Calculated properties

When BeHgS2 in Cm is calculated with r²SCAN, the volume is 19.3 Å³/atom.